Calculated properties

Crystal, Symmetry, Method, Result, experiment
CsKSe, R-3m, r²SCAN, mass density 3.160 g cm⁻³; mean NN distance 3.365 Å; unit cell dimension a 5.659 Å; cell parameter along the c axis 28.54 Å; average of the 3 shortest interatomic distances from the K site 3.383 Å, -
tetragonal FeCuS, "P4/nmm, No. 129", PBEsol, mass density 6.657 g cm⁻³; mean NN distance 2.284 Å, -
monoclinic Hg2Ge2N3As, "C2, No. 5", r²SCAN, mass density 8.360 g cm⁻³; mean NN distance 2.038 Å; unit cell dimension a 10.19 Å; unit cell dimension b 5.095 Å; cell parameter along the c axis 5.736 Å; angle between the a and c axes of the conventional cell 117.7 deg, -
tetragonal Tl3H2F, "I4/mmm, No. 139", r²SCAN, mass density 7.902 g cm⁻³; mean NN distance 2.337 Å; unit cell dimension a 3.695 Å; average of the 6 shortest interatomic distances from the Tl site 2.821 Å, -
trigonal HfZr4Se10, "P-3m1, No. 164", r²SCAN+rVV10, mass density 5.777 g cm⁻³; mean NN distance 2.687 Å; unit cell dimension a 3.781 Å; cell parameter along the c axis 30.95 Å; average of the 6 shortest interatomic distances from the Zr site 2.690 Å, -
tetragonal SrCa2Si, "P4/mmm, No. 123", r²SCAN, mass density 2.344 g cm⁻³; mean NN distance 3.262 Å; unit cell dimension a 3.684 Å; cell parameter along the c axis 10.22 Å; average of the 8 shortest interatomic distances from the Si site 3.121 Å, -
hexagonal HfS (hafnium monosulfide), "P63/mmc, No. 194", r²SCAN, mass density 10.31 g cm⁻³; mean NN distance 2.610 Å; unit cell dimension a 3.332 Å; cell parameter along the c axis 7.052 Å; average of the 6 shortest interatomic distances from the Hf site 2.610 Å, -
orthorhombic Sc2Se3 (scandium(III) selenide), "Pnma, No. 62", HSE06, mass density 5.063 g cm⁻³; mean NN distance 2.716 Å; unit cell dimension a 7.575 Å; unit cell dimension b 3.752 Å; cell parameter along the c axis 15.09 Å, "Sc2Se3 (Sc2S3 type, orthorhombic, Fddd): density = 4.55 g/cm³ (298 K)"